CsMn2P2 (I4/mmm), Se substituting for P, 1 in 10
functional: SevenNet-l3i5 (machine-learned potential)
energy of substitution: -0.20 eV

MgCd4STe4 (Cm), (010) surface, 6.9 Å film
functional: PBE
IP: 5.48 eV

O6 Pb2 Ti1 Zr1 (No. 99), fluorine replacing oxygen (F_O) (next to 1 Zr), substituted fraction x = 1/18
functional: PBEsol
cell parameter a: 5.654 angstrom
unit-cell parameter c: 4.297 angstrom
average distance from the dopant atom to the nearest neighboring atom: 2.124 angstrom
change in cell volume per atom: 1.466 %

TaNbN2 (P-6m2), (11-20) surface, 8.9 Å film
functional: r2SCAN+SOC
density of states at the Fermi level: 0.195 states/eV per atom

h-MgO (P63/mmc), neutral Mg interstitial, 32-atom cell
functional: PBE
computed width of the largest electronic gap close to E_F: 3.011 eV
computed energy separation between the highest filled and lowest empty states: 0.000 eV
measured: undoped MgO (Fm-3m): band gap = 7.7 eV (approximate)

delafossite AgInO2
functional: r2SCAN
computed band gap: 0.73 eV
measured: band gap = 1.9 eV (α, delafossite)

InGaAl2O6 (R3), neutral In vacancy, 40-atom cell
functional: PBE
average outward breathing displacement of the defect's nearest neighbours: 0.105 angstrom
largest atomic shift in the host crystal: 0.235 angstrom

Mg1 O2 Sn1 (No. 11)
functional: MACE-MPA-0 (machine-learned potential)
atomic volume: 16.6 Å^3/atom